[Boltzmann transport at a constant relaxation time (r2SCAN's bands fitted to HSE06's, with spin-orbit coupling)] ThOTe (No. 129), temperature: 600, bands: hse06, doping: 20: thermopower at 600 K for hole doping of 10²⁰ cm⁻³ within the constant scattering time approximation = 96 μV/K, conductivity effective mass at a hole concentration of 10²⁰ cm⁻³ and 600 K = 0.45 m0, complexity factor (p-type, 10²⁰ carriers/cm³, 600 K) = 0.8, peak thermoelectric power factor (PF) for holes at 600 K with a constant relaxation time of 10 fs = 6.2 μW/(cm K²), doping-optimized p-type power factor along the most favorable axis at 600 K for a 10 fs scattering time = 7.8 μW/(cm K²), ratio of the maximum p-type power factor along the best axis to the worst-axis power factor at the same carrier concentration and 600 K = 2.8